Computed values

[PBEsol+DMFT] ZrTi3Ag4In4 (space group No. 215): largest lasting moment of a d shell in the paramagnet = 0.090 μB, largest instantaneous moment of a d shell = 1.700 μB
[WC] lithium niobate-type TiFeO3: density of states within about 0.2 eV of the Fermi level = 0.684 states/eV per atom, largest spin moment on one atom = 3.420 μB [lab value: TiFeO3 (R-3): ordered moment 4 μB (for Fe, approximate, neutron diffraction)]